DFT results

With r²SCAN, we obtain for TlScB2O6 [No. 148] an electron mass (in the ab plane) of 0.80 m_e and an electron mass (along c) of 2.1 m_e.
With HSE, we obtain for PbN3Cl [No. 11] a calculated band gap of 3.83 eV.
Calculations on Zn4O3S [No. 121] with HSE yield a calculated band gap of 2.35 eV.
Calculations on MnVB4 [No. 119] with r²SCAN yield a mean Bader charge (V) of 1.31 e, a mean Bader charge (Mn) of 1.02 e and a mean Bader charge (B) of -0.58 e.